First-principles data

When NbRh (space group P4/mmm) (under biaxial strain of +1.6% in the (100) plane, other dimensions fixed) is calculated with DFT-LDA, the electronic density of states near the Fermi level (within about 0.2 eV) is 0.833 states/eV per atom, the Fermi velocity averaged over the Fermi surface is 6.063 10⁵ m/s, the strain energy per atom is 14.48 meV/atom and the average in-plane normal stress (+ tensile, − compressive) is 9.231 GPa.
We ran rev-vdW-DF2 on WNi$_3$ (space group Pm$\bar{3}$n) and found that its electronic density of states near the Fermi level (within about 0.2 eV) is 0.264 states/eV per atom.